HSE06 predicts that a phosphorus-on-carbon substitution (PC) (next to 6 Ti) in C₅Ti₂WZr₂ (R3̄m) (1/20 substitution) has a DOS within ~0.4 eV of E_F of 0.188 states/eV per atom.

r2SCAN predicts that a neutral iridium-on-magnesium antisite defect (IrMg) (next to 1 Cu, 2 Ir, 5 La and 4 Mg) in CuIrLa₂Mg₄ (Amm2) (24-atom simulation cell) has a DOS within ~0.4 eV of E_F of 0.569 states/eV per atom.

r2SCAN predicts that a neutral Y vacancy (site 2 of 3) in Y5Rh2Sn (Fmmm) (32-atom cell) has a DOS within ~0.4 eV of E_F of 0.836 states/eV per atom.

HSE06 gives the AuLaS₂ (101̄0) surface (R3̄m) (7.7 Å thick film) a computed lowest direct band-gap energy E_dir of 0.697 eV.

optB88-vdW gives a neutral germanium-on-hafnium antisite defect (GeHf) in GeHf₂Sb (P6₃/mmc) (vs. pure elements, 32 atoms/cell) (remark: doubtful: it includes the strain energy of another functional's geometry) a ΔE_f of 2.92 eV.

r2SCAN+D3(BJ) gives a sheet of Hf3Zr2S2Se8 (Cm) (1 layer) a ΔH_f of -1.54 eV atom⁻¹.

HSE06 predicts that a bromine-on-chlorine substitution (BrCl) in Bi₂ClEuO₄ (P4/mmm) (1/4 substitution) has a net spin magnetic moment per cell of 24 μ_B and a maximum atom-resolved spin moment of 5.910 μ_B.

r2SCAN gives the (100) surface of SrMg2O3 (Immm) (8.3 Å film) a computed band gap of 2.46 eV.

TM predicts that Pt substituting for Ir in Mg6IrZn (I4/mmm) (20% Pt) has a DOS within ~0.4 eV of E_F of 0.317 states/eV per atom.

HSE06 gives SrCaAg4Al4 (Imma) an average volume per atom of 21.7 Å^3/atom.

r2SCAN gives the Al₂MnTi (110) surface (P4/mmm) (7.8 Å thick film) a DOS within ~0.2 eV of E_F of 0.636 states/eV per atom, a spin polarization P close to the Fermi level of -16.79 % and a maximum atom-resolved spin moment of 3.924 μ_B.

HSE06 predicts that an iron-on-copper substitution (FeCu) in BaCuNiO₅Y (P4mm) (1/4 substitution) has a DOS within ~0.4 eV of E_F of 0.104 states/eV per atom, a spin polarization P close to the Fermi level of 99.18 %, a net spin magnetic moment per cell of 7 μ_B and a maximum atom-resolved spin moment of 3.878 μ_B.

HSE06 gives the FeLaO₃ (112̄0) surface (R3̄c) (5.4 Å thick film) a maximum atom-resolved spin moment of 3.961 μ_B.

LDA predicts that Al₃Cu₂Sr₄ (C2/m) has an average volume per atom of 25.8 Å^3/atom.

PET-MAD-S 1.6 (machine-learned potential) gives the (10-11) surface of Nb3N2 (R-3c) (8.7 Å film) a surface energy per unit area of 2.71 J/m2.

r2SCAN+SOC gives Pd7Cu5 (C2/m) a DOS within ~0.4 eV of E_F of 0.977 states/eV per atom.

PBEsol+SOC predicts that the Cl₂FrK (112̄0) surface (R3̄m) (9.3 Å thick film) has an ionization potential (IP) of 5.56 eV.

PET-OMat-S (machine-learned potential) predicts that the AlCu₆ (112̄0) surface (R3̄m) (3.9 Å thick film) has a surface energy per unit area of 1.55 J/m2.

PBEsol predicts that CoSe₄Ti₂ (C2/m) has an a-axis length of 12.90 angstrom, a cell length b of 3.493 angstrom, a cell length c of 6.000 angstrom, a crystallographic density D_x of 6.484 g/cc, a mean nearest-neighbor separation of 2.438 angstrom and a β angle of the conventional unit cell of 116.9 deg.

MACE-MPA-0 (machine-learned potential) predicts that Al₄Ir₅W (P4/mmm) has an average volume per atom of 13.9 Å^3/atom.

HSE06 gives RuIr (P-6m2) a DOS within ~0.2 eV of E_F of 0.699 states/eV per atom.

LDA predicts that CuGaHg₂S₄ (I4̄) (remark: doubtful: it includes the strain energy of another functional's geometry) has a ΔH_f of -0.48 eV atom⁻¹.

rVV10 gives a neutral Se vacancy (site 3 of 3) in TaPtSSe3 (P3m1) (24-atom cell, from the pure elements) a ΔE_f of 1.58 eV.

r2SCAN gives a hafnium-on-tantalum substitution (HfTa) in Mo₅Ta₄ (I4/mmm) (1/12 substitution) a substitution energy of 0.53 eV.